First-principles data

| crystal | system | theory | remark | molecular adsorption energy (negative if bound) [eV] |
|---|---|---|---|---|
| amorphous HfO2 surface with an OH density of 6.7 nm⁻² | HfI4 adsorbed on a full inhibitor layer of acetic acid (bound by AcOH + OH* → C2H3O2* + H2O; 6.7 per nm²), less one molecule per cell,, A = 1.19 nm² per cell | rev-vdW-DF2//r2SCAN+rVV10 | not checked against measurements; includes a rearrangement of the surface; one patch of a glass that a learned potential made | -1.24 |
| amorphous Si3N4 with surface densities of 4.3 NH2 and 4.3 NH per nm² | bis(hexafluoroacetylacetonato)copper adsorbed, A = 2.33 nm² per cell | optB88-vdW//r2SCAN+rVV10 | not checked against measurements; a lower, reacted state exists; one patch of a glass that a learned potential made; the slab has a lower form | -1.86 |